| Compound | Space group | Case | Method | Remark | Result |
|---|---|---|---|---|---|
| bixbyite In2O3 | Ia-3 | Ni on In's site, charge -1, spin 1, on the In site with 6 O at a mean 2.18 Å, about S6 symmetry | HSE06 | - | net spin on all the In atoms 0.01 electrons; net spin on all the Ni atoms 1.76 electrons; net spin on all the O atoms 0.23 electrons |
| zinc-blende InP | F-43m | vacancy of P, charge 0, spin 1/2, about D2d symmetry | r²SCAN on HSE06 geometries | this charge is never the stable one; a mean over unlike nuclei or directions | net spin on all the In atoms 0.58 electrons; net spin on all the P atoms 0.42 electrons |
| silicon-I | - | Oᵢ-In_{Si} associate, q = 0, S = 1/2, approximate Cs symmetry | PBEsol on HSE06 geometries | - | net spin on all the In atoms 0.10 electrons; net spin on all the O atoms 0.03 electrons; net spin on all the Si atoms 0.87 electrons |